Computed values

ωB97M-V//r²SCAN+rVV10 gives the reaction C8H11O3Si* + H2O → C8H12O3Si + OH* at a full inhibitor layer of trimethoxy(phenyl)silane (bound by SiPh(OMe)3 + H* → SiC8H11O2* + CH4O; 2.5 per nm²) on amorphous HfO2 with 6.7×10¹⁴ OH/cm² (cell footprint 1.19 nm²) (remark: r2SCAN+rVV10 missed its lab check on layers' densities and losses; one patch of a glass that a learned potential made) an energy of the adsorbed products relative to the separated reactants of 0.39 eV, a ΔE, separated reactants → separated products of 1.26 eV and a gaseous product desorption energy of 0.87 eV.
optB88-vdW//r²SCAN+rVV10 gives the reaction Ru(tmm)(CO)3 → Ru(tmm)(CO)2* + CO* (Ru(tmm)(CO)3 = tricarbonyl(trimethylenemethane)ruthenium) at a full inhibitor layer of butanoic acid (bound by nPrCOOH → C4H7O2* + ½ H2; 6.1 per nm²), less one molecule per cell, on bare (111) face of copper (cell footprint 1.48 nm²) (remark: not checked against measurements; the inhibitors move aside, over an unknown barrier) an energy of the adsorbed products relative to the separated reactants of 1.94 eV.
optB88-vdW//r²SCAN+rVV10 gives the reaction [C4H9S]* + MoCl5 → Cl* + [C4H9S]MoCl4 at a full inhibitor layer of butanethiol (bound by BuSH → C4H9S* + H*; 4.4 per nm²) on bare NiSi(010) slab cut from the Pnma cell with b as its shortest edge (cell footprint 1.13 nm²) (remark: not checked against measurements; other bonds change too; the slab has a lower form) an energy of the adsorbed products relative to the separated reactants of -1.25 eV and a ΔE, separated reactants → separated products of 0.37 eV.
rev-vdW-DF2//r²SCAN+rVV10 predicts that the reaction Mo(cht)(CO)3 → C10H7MoO3* + H* (by C-H scission, on the surface's metal atoms; Mo(cht)(CO)3 = tricarbonyl(cycloheptatriene)molybdenum) at a full inhibitor layer of pyridine (bound by pyridine → C5H4N* + ½ H2; 4.5 per nm²) on bare TiN(100) (1.78 nm² cell) (remark: not checked against measurements; other bonds change too) has an energy of the adsorbed products relative to the separated reactants of 1.28 eV.
ωB97M-V//r²SCAN+rVV10 predicts that the reaction Zr(NMe2)4 → Zr(NMe2)3* + NMe2* (Zr(NMe2)4 = tetrakis(dimethylamido)zirconium) at a full inhibitor layer of aniline (bound by aniline + OH* → C6H6N* + H2O; 2.3 per nm²), less one molecule per cell, on hydroxylated m-ZrO2(-111) slab carrying 4.5 bridging OH per nm² (cell footprint 1.33 nm²) (remark: not checked against measurements; other bonds change too) has an energy of the adsorbed products relative to the separated reactants of -2.74 eV.
r²SCAN+rVV10 gives the reaction N-H* + MoCl5 → N-MoCl4* + HCl on θ-TaN(0001), with a full layer of NH in the places of the next N (cell footprint 0.89 nm²) (remark: not checked against measurements) a ΔE, separated reactants → separated products of -2.16 eV.
r²SCAN+rVV10 gives the reaction RuCpEt(CO)2 → Ru(C5H5)Et(CO)* + CO (RuCpEt(CO)2 = dicarbonyl(cyclopentadienyl)(ethyl)ruthenium) on wurtzite CoO(0001) with 5.7 bridging OH per nm² (a model of cobalt's native oxide) (1.40 nm² cell) (remark: not checked against measurements) an energy of the adsorbed products relative to the separated reactants of 0.36 eV.
optB88-vdW//r²SCAN+rVV10 predicts that the reaction MoO2Cl2 → MoO2Cl2* (between the inhibitors) at a full inhibitor layer of ethanol (bound by EtOH → C2H5O* + ½ H2; 6.7 per nm²), less one molecule per cell, on bare (110) face of tungsten (cell footprint 1.48 nm²) (remark: not checked against measurements; other bonds change too; the inhibitors move aside, over an unknown barrier; the reference layer relaxed to a lower form) has an energy of the adsorbed products relative to the separated reactants of -3.80 eV.